Computed values

crystal	system	functional	remark	result
OH-covered wurtzite CoO(0001) (5.7 bridging OH/nm²) as a model for the native oxide on Co	reaction [C6H5N]H* + MoCl5 → [C6H5N]MoCl4* + HCl at a full inhibitor layer of aniline (bound by aniline + OH* → C6H6N* + H2O; 3.6 per nm²), slab cell with a surface area of 1.40 nm²	HSE06-D3(BJ)//r²SCAN+rVV10	not checked against measurements; from a constrained structure, not a true saddle; its electronic state is in doubt; the adsorbed precursor is ionized, so this holds only at about one per cell	activation energy from the adsorbed state 0.93 eV
dehydrated amorphous SiO2 with 1.4 free OH groups per nm² and strained, exposed Si atoms	reaction SnCl4 → SnCl3* + Cl*, slab cell with a surface area of 1.45 nm²	optB88-vdW//r²SCAN+rVV10	r2SCAN+rVV10 missed its lab check on barriers; an unconfirmed saddle; one patch of a glass that a learned potential made; the slab has a lower form	activation energy from the adsorbed state 0.57 eV; energy of the transition state with respect to the separated reactants -0.37 eV